gas-phase reaction RhCl(CO)2 + PH3 → Rh(PH2)(CO)2 + HCl; collision-limit rate theory on CCSD(T)//ωB97X-D3(BJ) (remark: the same calculation in ωB97M-V missed its lab check on rates; no saddle was found, and the real rate may be far lower; the pair may be trapped as a complex); log10 of the upper-bound bimolecular rate constant in cm³/(molecule·s) at 100 °C (high-pressure limit): -14.8; log10 of the upper-bound bimolecular rate constant in cm³/(molecule·s) at 200 °C (high-pressure limit): -13.7; log10 of the upper-bound bimolecular rate constant in cm³/(molecule·s) at 300 °C (high-pressure limit): -12.9; log10 of the upper-bound bimolecular rate constant in cm³/(molecule·s) at 400 °C (high-pressure limit): -12.3
gas-phase reaction WH3Br2 + H2 → WH4Br + HBr; collision-limit rate theory on r²SCAN-D4//ωB97X-D3(BJ) (remark: the same calculation in ωB97M-V missed its lab check on rates; no saddle was found, and the real rate may be far lower; strong spin-orbit coupling is left out); log10 of the upper-bound bimolecular rate constant in cm³/(molecule·s) at 100 °C (high-pressure limit): -29.4; log10 of the upper-bound bimolecular rate constant in cm³/(molecule·s) at 200 °C (high-pressure limit): -24.8; log10 of the upper-bound bimolecular rate constant in cm³/(molecule·s) at 300 °C (high-pressure limit): -21.8; log10 of the upper-bound bimolecular rate constant in cm³/(molecule·s) at 400 °C (high-pressure limit): -19.7
Rh(hfac)(CO) + HI → RhH(hfac)I(CO) (gas phase, oxidative addition), hfac: hexafluoroacetylacetonate; collision theory for hard spheres 5 Å across (remark: not checked against measurements; no saddle was found, and the real rate may be far lower; may be far slower at low pressure); log10 of the upper-bound bimolecular rate constant in cm³/(molecule·s) at 100 °C (high-pressure limit): -9.6; log10 of the upper-bound bimolecular rate constant in cm³/(molecule·s) at 200 °C (high-pressure limit): -9.6; log10 of the upper-bound bimolecular rate constant in cm³/(molecule·s) at 300 °C (high-pressure limit): -9.5; log10 of the upper-bound bimolecular rate constant in cm³/(molecule·s) at 400 °C (high-pressure limit): -9.5
the gas-phase ligand exchange Ti(CH3)2F2 + Al(CH3)3 → Ti(CH3)3F + Al(CH3)2F; collision-limit rate theory on PW6B95-D3(BJ)//ωB97X-D3(BJ) (remark: not checked against measurements; no saddle was found, and the real rate may be far lower); log10 of the upper-bound bimolecular rate constant in cm³/(molecule·s) at 100 °C (high-pressure limit): -11.4; log10 of the upper-bound bimolecular rate constant in cm³/(molecule·s) at 200 °C (high-pressure limit): -10.8; log10 of the upper-bound bimolecular rate constant in cm³/(molecule·s) at 300 °C (high-pressure limit): -10.4; log10 of the upper-bound bimolecular rate constant in cm³/(molecule·s) at 400 °C (high-pressure limit): -10.2
the gas-phase protolysis NiCl2 + CH3CH2OH → Ni(CH3CH2O)Cl + HCl; collision-limit rate theory on CCSD(T)//ωB97X-D3(BJ) (remark: the same calculation in ωB97M-V missed its lab check on rates; no saddle was found, and the real rate may be far lower; a large T1 diagnostic); log10 of the upper-bound bimolecular rate constant in cm³/(molecule·s) at 100 °C (high-pressure limit): -16.2; log10 of the upper-bound bimolecular rate constant in cm³/(molecule·s) at 200 °C (high-pressure limit): -14.7; log10 of the upper-bound bimolecular rate constant in cm³/(molecule·s) at 300 °C (high-pressure limit): -13.8; log10 of the upper-bound bimolecular rate constant in cm³/(molecule·s) at 400 °C (high-pressure limit): -13.1
the gas-phase abstraction SiH3N(CH3)2 + Br → SiH2N(CH3)2 + HBr; collision-limit rate theory on PBE0-D3(BJ)//ωB97X-D3(BJ) (remark: no saddle was found, and the real rate may be far lower); log10 of the upper-bound bimolecular rate constant in cm³/(molecule·s) at 100 °C (high-pressure limit): -9.5; log10 of the upper-bound bimolecular rate constant in cm³/(molecule·s) at 200 °C (high-pressure limit): -9.4; log10 of the upper-bound bimolecular rate constant in cm³/(molecule·s) at 300 °C (high-pressure limit): -9.4; log10 of the upper-bound bimolecular rate constant in cm³/(molecule·s) at 400 °C (high-pressure limit): -9.3
gas-phase reaction In(OH)2Cl + H2O → In(OH)3 + HCl; collision-limit rate theory on r²SCAN-D4//ωB97X-D3(BJ) (remark: the same calculation in ωB97M-V missed its lab check on rates; no saddle was found, and the real rate may be far lower); log10 of the upper-bound bimolecular rate constant in cm³/(molecule·s) at 100 °C (high-pressure limit): -21.6; log10 of the upper-bound bimolecular rate constant in cm³/(molecule·s) at 200 °C (high-pressure limit): -19.0; log10 of the upper-bound bimolecular rate constant in cm³/(molecule·s) at 300 °C (high-pressure limit): -17.3; log10 of the upper-bound bimolecular rate constant in cm³/(molecule·s) at 400 °C (high-pressure limit): -16.1
gas-phase protolytic ligand exchange between ScBr3 and HN(CH3)2 forming Sc(N(CH3)2)Br2 and HBr; collision-limit rate theory on CCSD(T)//ωB97X-D3(BJ) (remark: the same calculation in ωB97M-V missed its lab check on rates; no saddle was found, and the real rate may be far lower; the pair may be trapped as a complex); log10 of the upper-bound bimolecular rate constant in cm³/(molecule·s) at 100 °C (high-pressure limit): -20.9; log10 of the upper-bound bimolecular rate constant in cm³/(molecule·s) at 200 °C (high-pressure limit): -18.6; log10 of the upper-bound bimolecular rate constant in cm³/(molecule·s) at 300 °C (high-pressure limit): -17.1; log10 of the upper-bound bimolecular rate constant in cm³/(molecule·s) at 400 °C (high-pressure limit): -16.0
bimolecular gas-phase exchange Hf(CH3O)4 + GeH4 → HfH(CH3O)3 + GeH3OCH3; collision-limit rate theory on ωB97M-V//ωB97X-D3(BJ) (remark: not checked against measurements; no saddle was found, and the real rate may be far lower); log10 of the upper-bound bimolecular rate constant in cm³/(molecule·s) at 100 °C (high-pressure limit): -27.1; log10 of the upper-bound bimolecular rate constant in cm³/(molecule·s) at 200 °C (high-pressure limit): -22.8; log10 of the upper-bound bimolecular rate constant in cm³/(molecule·s) at 300 °C (high-pressure limit): -20.0; log10 of the upper-bound bimolecular rate constant in cm³/(molecule·s) at 400 °C (high-pressure limit): -18.0
bimolecular gas-phase exchange YCl3 + SiH(CH3)3 → YHCl2 + SiCl(CH3)3; collision-limit rate theory on CCSD(T)//ωB97X-D3(BJ) (remark: not checked against measurements; no saddle was found, and the real rate may be far lower); log10 of the upper-bound bimolecular rate constant in cm³/(molecule·s) at 100 °C (high-pressure limit): -25.9; log10 of the upper-bound bimolecular rate constant in cm³/(molecule·s) at 200 °C (high-pressure limit): -22.2; log10 of the upper-bound bimolecular rate constant in cm³/(molecule·s) at 300 °C (high-pressure limit): -19.7; log10 of the upper-bound bimolecular rate constant in cm³/(molecule·s) at 400 °C (high-pressure limit): -18.0
the gas-phase ligand exchange AlHCl2 + BH3 → AlH2Cl + BH2Cl; collision-limit rate theory on r²SCAN-D4//ωB97X-D3(BJ) (remark: not checked against measurements; no saddle was found, and the real rate may be far lower; the pair may be trapped as a complex); log10 of the upper-bound bimolecular rate constant in cm³/(molecule·s) at 100 °C (high-pressure limit): -16.9; log10 of the upper-bound bimolecular rate constant in cm³/(molecule·s) at 200 °C (high-pressure limit): -15.2; log10 of the upper-bound bimolecular rate constant in cm³/(molecule·s) at 300 °C (high-pressure limit): -14.0; log10 of the upper-bound bimolecular rate constant in cm³/(molecule·s) at 400 °C (high-pressure limit): -13.2
gas-phase oxidative addition Ir(EtCp) + Cl2 → Ir(EtCp)Cl2; collision theory for hard spheres 5 Å across (remark: not checked against measurements; no saddle was found, and the real rate may be far lower; needs a change of spin, so may be far slower; may be far slower at low pressure); log₁₀ k∞ at 100 °C (upper limit, singlet PES, k∞ in cm³ molec⁻¹ s⁻¹): -9.5; log₁₀ k∞ at 200 °C (upper limit, singlet PES, k∞ in cm³ molec⁻¹ s⁻¹): -9.5; log₁₀ k∞ at 300 °C (upper limit, singlet PES, k∞ in cm³ molec⁻¹ s⁻¹): -9.4; log₁₀ k∞ at 400 °C (upper limit, singlet PES, k∞ in cm³ molec⁻¹ s⁻¹): -9.4
the gas-phase protolysis TiH3I + H2 → TiH4 + HI; collision-limit rate theory on r²SCAN-D4//ωB97X-D3(BJ) (remark: the same calculation in ωB97M-V missed its lab check on rates; no saddle was found, and the real rate may be far lower); log10 of the upper-bound bimolecular rate constant in cm³/(molecule·s) at 100 °C (high-pressure limit): -36.8; log10 of the upper-bound bimolecular rate constant in cm³/(molecule·s) at 200 °C (high-pressure limit): -30.9; log10 of the upper-bound bimolecular rate constant in cm³/(molecule·s) at 300 °C (high-pressure limit): -27.1; log10 of the upper-bound bimolecular rate constant in cm³/(molecule·s) at 400 °C (high-pressure limit): -24.4
the gas-phase protolysis Mo((CH3)3CN)2(N(CH3)2)2 + HI → Mo((CH3)3CN)2(N(CH3)2)I + HN(CH3)2; collision theory for hard spheres 5 Å across (remark: not checked against measurements; no saddle was found, and the real rate may be far lower); log10 of the upper-bound bimolecular rate constant in cm³/(molecule·s) at 100 °C (high-pressure limit): -9.6; log10 of the upper-bound bimolecular rate constant in cm³/(molecule·s) at 200 °C (high-pressure limit): -9.6; log10 of the upper-bound bimolecular rate constant in cm³/(molecule·s) at 300 °C (high-pressure limit): -9.5; log10 of the upper-bound bimolecular rate constant in cm³/(molecule·s) at 400 °C (high-pressure limit): -9.5
bimolecular gas-phase exchange TiHF3 + BH3 → TiH2F2 + BH2F; collision-limit rate theory on PBE0-D3(BJ)//ωB97X-D3(BJ) (remark: not checked against measurements; no saddle was found, and the real rate may be far lower; the pair may be trapped as a complex); log10 of the upper-bound bimolecular rate constant in cm³/(molecule·s) at 100 °C (high-pressure limit): -18.0; log10 of the upper-bound bimolecular rate constant in cm³/(molecule·s) at 200 °C (high-pressure limit): -15.9; log10 of the upper-bound bimolecular rate constant in cm³/(molecule·s) at 300 °C (high-pressure limit): -14.6; log10 of the upper-bound bimolecular rate constant in cm³/(molecule·s) at 400 °C (high-pressure limit): -13.6
bimolecular gas-phase exchange TaH2Cl3 + AlH3 → TaH3Cl2 + AlH2Cl; collision-limit rate theory on ωB97M-V//ωB97X-D3(BJ) (remark: not checked against measurements; no saddle was found, and the real rate may be far lower; the pair may be trapped as a complex); log10 of the upper-bound bimolecular rate constant in cm³/(molecule·s) at 100 °C (high-pressure limit): -9.4; log10 of the upper-bound bimolecular rate constant in cm³/(molecule·s) at 200 °C (high-pressure limit): -9.3; log10 of the upper-bound bimolecular rate constant in cm³/(molecule·s) at 300 °C (high-pressure limit): -9.3; log10 of the upper-bound bimolecular rate constant in cm³/(molecule·s) at 400 °C (high-pressure limit): -9.2